Calculated properties

HSE06 on r2SCAN geometries predicts that an O atom (neighbours Zn at 1.97 Å (which has 4 O), In at 2.07 Å (5 O), In at 2.09 Å (5 O); 2.4 Å from the defect) at an O vacancy (charge +1; the missing O was bonded to 2 In, 1 Ga and 1 Zn; nearest metals Ga at 1.5 Å, Zn at 2.0 Å, In at 2.1 Å, In at 2.6 Å and Zn at 3.3 Å) in amorphous InGaZnO4 (cooled at 3 K/ps) (remark: not checked against measurements; a learned potential made the glass; this form is never the stable one in HSE06) has an isotropic component of the ¹⁷O hyperfine tensor of -35.9 MHz, a ¹⁷O hyperfine coupling Axx (smallest-magnitude principal value) of -29.2 MHz, an intermediate-magnitude principal value of the ¹⁷O hyperfine tensor of -29.9 MHz and a ¹⁷O hyperfine tensor eigenvalue of greatest magnitude of -48.6 MHz.